First-principles data

When Nb2Cr2C3 [C2/m] is calculated with DFT-PBEsol, the K_0 is 256 GPa.

We ran DFT-r2SCAN on Cu3SbTe4 [I-42m] and found that its E_f is -0.10 eV/atom.

We ran r2SCAN+DMFT at 600 K with a fixed double counting on NaNb6Se8 [P-3] and found that its magnetic-ion contribution to the states at the poorer edge of the DMFT gap (0 if there is no gap or a wide band sets it) is 0.00 %.

When V4Mo3Al [P4/mmm] (double counting: fixed, bands: pbesol, kelvin: 600) is calculated with PBEsol+DMFT at 600 K with a fixed double counting, paramagnetic, the DMFT spectral gap in the paramagnetic state is 0.0 eV, the DFT+DMFT mass enhancement factor is 1.20, the γ_DMFT per f.u. is 14.7 mJ/(mol K²), the DMFT long-time local moment along one axis in the paramagnetic state, maximum over sites is 0.10 μB and the largest single-axis instantaneous local moment from dynamical mean-field theory is 1.85 μB.